LDA run on SrMgPd2Zn [I-4m2] finished: density of electronic states g(E) within roughly 0.2 eV on either side of the Fermi level = 0.360 states/eV per atom